Fr2NbOF5 (I4mm, #107), under uniaxial strain of -1.5% in the [100] direction by DFT-PBEsol → wavenumber of the lowest-lying optical phonon at the Brillouin zone centre (negative if imaginary) 15.72 cm^-1, average high-frequency dielectric constant 2.358, directionally averaged long-wavelength refractive index 1.536
SrIn2Se4 (I422, #97) by BEEF-vdW → wavenumber of the lowest-lying optical phonon at the Brillouin zone centre (negative if imaginary) 34.76 cm^-1